Computed values

We ran HSE06 on Ta4NbMo5 in P4/mmm and found that its near-Fermi-level density of states (DOS, window half-width ≈ 0.2 eV) is 0.562 states/eV per atom.

We ran BEEF-vdW on Zr2Ru3PdSi2Ge in Amm2 and found that its atomic volume is 15.8 Å³ per atom.

We ran DD-r2SCANH on Hf3Si2GeN8 in Cm (at 10 GPa) and found that its calculated minimum direct band gap is 2.054 eV.

We ran QSGW on BaPbCl4 in P4/mmm and found that its calculated minimum direct band gap is 6.485 eV.